DFT results

PBEsol on r2SCAN geometries gives C on O's site (in the electrode's outer plane that the polarization points towards; nearest its centre are C at 0.0 Å, W at 1.9 Å and W at 1.9 Å) in a stack of o-phase Hf0.5Zr0.5O2 with W(001) top and bottom electrodes and 6.0 added O per nm² (remark: atoms' shifts narrowly missed their lab check; one small model of the interface; the stack has a lower, rebuilt form; atoms move off their sites) a defect-induced W 4f XPS binding energy shift in the initial-state approximation for the one atom of the lower-valued of 2 types located 1.9 Å from the center of the defect of -0.18 eV, an initial-state W 4f core-electron binding energy shift (ΔCEBE) induced by the defect on one atom lying 1.9 Å from its centre, the higher in value of 2 classes at that radius of 0.06 eV, a defect-induced W 4f core-level binding energy shift (initial-state approximation, mean of 2 atoms at 2.2 Å from the defect centre) of 0.31 eV, an initial-state O 1s BE with the defect minus that without it, for one atom 2.7 Å from the defect center of 0.01 eV, an initial-state O 1s BE with the defect minus that without it, for one atom 3.0 Å from the defect center of 0.03 eV and an initial-state O 1s BE with the defect minus that without it, for one atom 3.1 Å from the defect center of 0.38 eV.